According to r²SCAN, Hf4BN3 [#12] has a magnetic moment of 0.00 μB per atom. According to r²SCAN, MnCoGa intermetallic [#164] has a mean energy of a set of vacancies of 0.69 eV. At the the study of a defect (r²SCAN, against HSE06's band edges) level, nitrogen at an interstitial site (N_i) in rock-salt ZnO shows a defect's formation energy in mid-gap, under the growth that favours it of 5.29 eV and an interstitial's formation energy in mid-gap, from its element of 4.26 eV. According to GGA-PBEsol, titanium iridium germanide (TiIrGe) [#46] has a shear modulus of 72 GPa and a Young's modulus of 193 GPa. According to HSE06, lutetium oxide (Lu2O3) [#206] has a bulk modulus in HSE06 of 159 GPa, a shear modulus in HSE06 of 75 GPa and a Young's modulus in HSE06 of 195 GPa. As measured, it has a bulk modulus of 139 GPa (293 K), a shear modulus of 69.31 GPa (Mn2O3 type, polycrystal, 293 K, 96% dense, resonance) and a Young's modulus of 178 GPa (ceramic). According to r²SCAN+rVV10, the ordered CuIn0.5Al0.5Se2(101) surface [#82] has a semilocal electron affinity of 4.53 eV and a semilocal ionisation energy of 5.24 eV. According to r²SCAN, the (041) facet of Sc6IrAg5 intermetallic [#65] has a surface energy of 1.26 J/m². At the HSE06 level, Bi4TeS5 [P21/m] shows a computed least direct gap of 1.72 eV. According to HSE06, barium zinc oxide (BaZn2O3) [#71] has a volume of 13.3 Å³ per atom. According to r²SCAN, the hexagonal HfB2(0001) surface (slab: large) has an adsorption energy of F by r2SCAN of -2.88 eV. At the r²SCAN level, Na2CN2 [C2/m] shows a density of 2.24 g/cm³, an energy above competing phases of -161 meV/atom and a cohesive energy of 4.45 eV/atom. According to r²SCAN+U, HfVO4 [C2/m] has a computed least direct gap of 1.48 eV. According to r²SCAN, Ta2CAs [P63/mmc] has a formation energy of -0.67 eV per atom. According to GGA-PBEsol, rubidium platinum germanide (RbPt5Ge2) [#123] has a formation energy of -0.19 eV per atom. At the r²SCAN level, titanium tantalum carbide (Ti2TaC3) [#71] shows a volume of 10.5 Å³ per atom. According to HSE06, sodium zirconium fluoride (Na5Zr2F13) [#12] has a computed least direct gap of 8.62 eV. At the r²SCAN level, the (311) facet of KPd2 intermetallic [#227] shows a surface energy of 0.85 J/m². At the r²SCAN+U level, Ni8TiSn7(BO3)16 [#148] (remark: the magnetic order is undecided) shows a largest atomic moment of 1.74 μB, a magnetisation of 0.00 T and a lead of parallel spins over the best other order of 0.0 meV per magnetic atom. According to the study of a defect (r²SCAN, against HSE06's band edges), interstitial H in ZnIn2SnSb4 [I-42m] has a defect's formation energy in mid-gap, under the growth that favours it of 1.46 eV. According to the study of adsorption in HSE06+D4 (starting from r²SCAN's structures), the ThW2Si2C(001) surface [#123] has an adsorption energy of O by HSE06+D4 of -2.11 eV. At the the study of a defect (r²SCAN+rVV10, along one configuration coordinate) level, Ge on P's site in zinc-blende InP [F-43m] shows a width of the defect's emission band at half its height, at 300 K of 0.18 eV. According to r²SCAN+rVV10, Sm2Te3 [Pnma] has a density of 7.23 g/cm³ and an energy above competing phases of -67 meV/atom. As measured, it has a density of 7.31 g/cm³ (orthorhombic). At the r²SCAN level, Th2SbN2 [#139] shows an elongation of the equilibrium shape of 1 and a flatness of the equilibrium shape of 1.077. At the r²SCAN level, the (001) facet of manganese cobalt boride (MnCoB) [#69] shows a surface energy of 2.66 J/m².